Simulation summary

Crystal	Symmetry	Case	Theory	Remark	Result	experimental value
HCl	I4mm	at 2 GPa	r2SCAN+D3(BJ)	doubtful	unit-cell edge length a 3.613 Å; change in cell volume -15.76 %	-
Fe<sub>4</sub>Ni	C2/m	+1.5% biaxial strain in the (100) plane	PBE	-	net magnetization 2.17 Bohr magnetons per atom	unstrained Fe0.8Ni0.2 (alloy): saturation moment per atom 2.22 μB